Calculated properties

| crystal | system | theory | remark | quadrupole coupling C_Q of ¹⁷O [MHz] | field-gradient asymmetry η |
|---|---|---|---|---|---|
| InGaZnO₄ with an amorphous structure | O atom (bonded to 1 In, 1 Ga and 2 Zn; to 1 In, 1 Ga and 1 Zn without the defect; 2.51 Å from the defect) at an O vacancy holding one H (charge -1; as H on metal; the missing O was bonded to 3 In and 1 Zn; nearest metals In at 2.1 Å, Zn at 2.3 Å, In at 2.5 Å, In at 2.8 Å and Ga at 3.0 Å) | r²SCAN | such values missed their lab check; a learned potential made the glass; it may ionize in a larger cell; metals trap two of the electrons, and in HSE06 such forms are almost never as stable as charge +1; includes a lasting rearrangement of the glass | 2.98 | 0.38 |